Simulation summary

SnBiSbTe4, sheet
functional: HSEsol
remark: doubtful
CBM depth below vacuum: 4.45 eV

Sc2Se2Te, freestanding sheet
functional: LDA
remark: doubtful
CBM depth below vacuum: 5.11 eV

CoCl2, sheet, +2% uniaxial strain along a shortest lattice vector
functional: PBE
CBM depth below vacuum: 5.90 eV

InSbSTe2, freestanding sheet
functional: PBE
remark: doubtful
CBM depth below vacuum: 5.27 eV

Cd2PCl, sheet, +2.4% uniaxial strain in its plane, at right angles to a shortest lattice vector, other dimensions held
functional: MS2
remark: doubtful
CBM depth below vacuum: 4.42 eV

W2MoS6, sheet, +1% biaxial strain in its plane
functional: rVV10
CBM depth below vacuum: 4.20 eV

Hg6Si2O7, freestanding sheet, uniaxial strain of +1.2% parallel to the shortest primitive vector
functional: PBE
CBM depth below vacuum: 3.64 eV

ordered W0.5Mo0.5Se2, freestanding sheet
functional: RPBE
CBM depth below vacuum: 3.49 eV

BiSbSe3, freestanding sheet
functional: PBEsol
CBM depth below vacuum: 5.05 eV

ordered MoS0.5Se1.5, freestanding sheet, +2.25% in-plane biaxial strain
functional: LDA
remark: doubtful
CBM depth below vacuum: 4.05 eV

SnPtTe4, sheet, +2.4% biaxial strain in its plane
functional: HSE03
CBM depth below vacuum: 4.93 eV

GaTlSSe, freestanding sheet
functional: PBE
remark: doubtful
CBM depth below vacuum: 5.26 eV

GeSSe, sheet, on the lattice of SnSSe
functional: PBE
remark: doubtful
CBM depth below vacuum: 6.25 eV

CrI3, freestanding sheet
functional: SCAN
CBM depth below vacuum: 4.23 eV

ordered GaSe0.25S0.75, freestanding sheet, uniaxial ΔL/L0 = +0.8% along the in-plane direction orthogonal to a shortest lattice vector
functional: r2SCAN
remark: doubtful
CBM depth below vacuum: 3.69 eV

AlPS4, freestanding sheet
functional: PBE
CBM depth below vacuum: 4.06 eV